When Ge on Sb's site in DyPtSb [F-43m] (in the growth that favours it most) is calculated with r2SCAN with HSE06 band edges, the formation energy (charge 0, Fermi level at VBM) is 0.49 eV and the formation energy (charge -1, Fermi level at VBM) is 0.51 eV.
When a vacancy on the Sr sublattice in monoclinic Sr2TiO(PO4)2 [Cc, #9] (at (-0.0, 0.04, -0.0) on Wyckoff site 4a, growth optimized to form this defect) is calculated with r2SCAN with HSE06 band edges, the formation energy (charge +1, Fermi level at VBM) is 2.45 eV, the formation energy (charge 0, Fermi level at VBM) is 3.78 eV, the formation energy (charge -1, Fermi level at VBM) is 4.94 eV and the formation energy (charge -2, Fermi level at VBM) is 6.46 eV.
We ran r2SCAN+rVV10 with HSE06 band edges on S substituting for Se in triclinic Bi4(P2Se6)3 [P-1, #2] (most favourable growth environment for this defect, position 2i, (x, y, z) = (0.17, 0.78, 0.3)) and found that its formation energy (charge +1, Fermi level at VBM) is -0.10 eV and its formation energy (charge 0, Fermi level at VBM) is -0.03 eV.
When Se on the Zn site in tetragonal CdZnSe2 [P-4m2, #115] (growth conditions giving the lowest defect formation energy) is calculated with r2SCAN+rVV10 with HSE06 band edges (remark: further charges may be stable), the formation energy (charge +2, Fermi level at VBM) is 0.98 eV, the formation energy (charge +1, Fermi level at VBM) is 1.02 eV, the formation energy (charge 0, Fermi level at VBM) is 1.48 eV, the formation energy (charge -1, Fermi level at VBM) is 2.99 eV and the formation energy (charge -2, Fermi level at VBM) is 4.43 eV.
When Tb substituting for Mg in rocksaline MgMoN2 (growth conditions giving the lowest defect formation energy) is calculated with r2SCAN with HSE06 band edges (remark: further charges may be stable), the formation energy (charge +1, Fermi level at VBM) is 1.08 eV and the formation energy (charge 0, Fermi level at VBM) is 2.28 eV.
We ran r2SCAN with HSE06 band edges on V on Ga's site in BaNdGaO4 [P212121] (in the growth that favours it most) and found that its formation energy (charge -4, Fermi level at VBM) is 20.09 eV.
When a native Rb interstitial in monoclinic Rb2(OH)Br [P21/m, #11] (growth conditions giving the lowest defect formation energy) is calculated with r2SCAN+rVV10 with HSE06 band edges, the formation energy (charge +1, Fermi level at VBM) is -2.48 eV and the formation energy (charge 0, Fermi level at VBM) is 2.39 eV.
When Si substituting for Ga in tetragonal Ga4GeSb2Te [I-42m, #121] (growth conditions giving the lowest defect formation energy) is calculated with r2SCAN+rVV10 with HSE06 band edges (remark: further charges may be stable), the formation energy (charge +1, Fermi level at VBM) is 0.67 eV and the formation energy (charge -1, Fermi level at VBM) is 2.44 eV.
When Se on the S site in hexagonal W2MoSe2S4 [P-6m2, #187] (Wyckoff position 2h (1/3, 2/3, 0.25), at the chemical potential limit that most favours the defect) is calculated with r2SCAN+rVV10 with HSE06 band edges, the formation energy (charge 0, Fermi level at VBM) is -0.02 eV.
We ran r2SCAN with HSE06 band edges on Si substituting for Ga in orthorhombic SrLaGa3O7 [Cmm2, #35] (4d (0.14, 0, 0.48), growth limit minimizing the defect's ΔH_f) (remark: further charges may be stable) and found that its formation energy (charge +1, Fermi level at VBM) is -3.48 eV and its formation energy (charge -1, Fermi level at VBM) is 5.79 eV.
We ran r2SCAN with HSE06 band edges on Zr substituting for La in orthorhombic La4SiO8 [Pnma, #62] (4c position, (x, y, z) = (0.01, 0.25, 0.01), growth chemical potentials minimizing the defect's E_form) and found that its formation energy (charge +1, Fermi level at VBM) is -2.93 eV, its formation energy (charge 0, Fermi level at VBM) is 1.75 eV, its formation energy (charge -1, Fermi level at VBM) is 6.60 eV, its formation energy (charge -2, Fermi level at VBM) is 11.82 eV and its formation energy (charge -3, Fermi level at VBM) is 17.28 eV.
When Ag on Ga's site in Ag2Ga2SeS3 [C2] (in the growth that favours it most) is calculated with r2SCAN with HSE06 band edges (remark: further charges may be stable), the formation energy (charge +2, Fermi level at VBM) is 2.06 eV, the formation energy (charge +1, Fermi level at VBM) is 2.18 eV, the formation energy (charge -1, Fermi level at VBM) is 2.19 eV and the formation energy (charge -2, Fermi level at VBM) is 3.49 eV.
We ran r2SCAN with HSE06 band edges on a vacancy on the Sc sublattice in cubic Sc3Ga5O12 [Ia-3d, #230] (growth conditions giving the lowest defect formation energy) and found that its formation energy (charge +3, Fermi level at VBM) is 2.92 eV, its formation energy (charge +1, Fermi level at VBM) is 4.61 eV, its formation energy (charge -1, Fermi level at VBM) is 6.93 eV, its formation energy (charge -2, Fermi level at VBM) is 8.30 eV and its formation energy (charge -3, Fermi level at VBM) is 10.16 eV.
We ran r2SCAN with HSE06 band edges on a vacancy on the Te sublattice in tetragonal Y2O2Te [I4/mmm, #139] (growth conditions giving the lowest defect formation energy) (remark: further charges may be stable; Its formation energy is below zero at every Fermi level, so either the crystal takes up this defect in bulk, or a competing phase that would limit it isn't listed) and found that its formation energy (charge +2, Fermi level at VBM) is -3.25 eV, its formation energy (charge +1, Fermi level at VBM) is -1.79 eV and its formation energy (charge 0, Fermi level at VBM) is -0.18 eV.
When interstitial H in alpha-Li3AlF6 (growth conditions giving the lowest defect formation energy) is calculated with r2SCAN with HSE06 band edges, the formation energy (charge +1, Fermi level at VBM) is -3.57 eV, the formation energy (charge 0, Fermi level at VBM) is 3.79 eV and the formation energy (charge -1, Fermi level at VBM) is 9.87 eV.
When La substituting for Sr in orthorhombic Sr2ZrO4 [Pbam, #55] (growth conditions giving the lowest defect formation energy) is calculated with r2SCAN with HSE06 band edges (remark: further charges may be stable), the formation energy (charge +1, Fermi level at VBM) is -4.27 eV and the formation energy (charge 0, Fermi level at VBM) is 0.33 eV.
When interstitial H in xenotime YPO4 (growth conditions giving the lowest defect formation energy) is calculated with r2SCAN with HSE06 band edges, the formation energy (charge +1, Fermi level at VBM) is -1.75 eV, the formation energy (charge 0, Fermi level at VBM) is 3.68 eV and the formation energy (charge -1, Fermi level at VBM) is 7.80 eV.
We ran r2SCAN+rVV10 with HSE06 band edges on S substituting for O in orthorhombic Cs2O2 [Immm, #71] (growth conditions giving the lowest defect formation energy) (remark: further charges may be stable) and found that its formation energy (charge 0, Fermi level at VBM) is 6.17 eV.
When Al substituting for Zn in orthorhombic Sr2ZnP2 [Cmc21, #36] (growth conditions giving the lowest defect formation energy) is calculated with r2SCAN+rVV10 with HSE06 band edges, the formation energy (charge +1, Fermi level at VBM) is -0.43 eV, the formation energy (charge 0, Fermi level at VBM) is 1.09 eV and the formation energy (charge -1, Fermi level at VBM) is 2.98 eV.
When Sm substituting for Ca in monoclinic Ca4Nb2O9 [P21/c, #14] (lattice site 4e (0.29, 0.5, 0.77), growth environment where the defect forms most readily) is calculated with r2SCAN with HSE06 band edges (remark: further charges may be stable), the formation energy (charge +1, Fermi level at VBM) is -4.09 eV and the formation energy (charge 0, Fermi level at VBM) is 0.26 eV.
We ran r2SCAN with HSE06 band edges on Sm on In's site in RbIn5S8 [C2/m] (site 4i at 0.21 0 0.84, in the growth that favours it most) (remark: further charges may be stable) and found that its formation energy (charge 0, Fermi level at VBM) is 0.49 eV.
When Sn on Zn's site in ZnInGaO4 [R3m] (in the growth that favours it most) is calculated with r2SCAN with HSE06 band edges (remark: further charges may be stable), the formation energy (charge +2, Fermi level at VBM) is -4.69 eV and the formation energy (charge +1, Fermi level at VBM) is -1.79 eV.
When Ge substituting for As in rhombohedral SbAsTeSe2 [R3m, #160] (growth conditions giving the lowest defect formation energy) is calculated with r2SCAN+rVV10 with HSE06 band edges, the formation energy (charge 0, Fermi level at VBM) is 0.45 eV and the formation energy (charge -1, Fermi level at VBM) is 0.45 eV.
We ran r2SCAN with HSE06 band edges on a native Y interstitial in orthorhombic YF3 [Pnma, #62] (growth conditions giving the lowest defect formation energy) and found that its formation energy (charge -3, Fermi level at VBM) is 34.77 eV.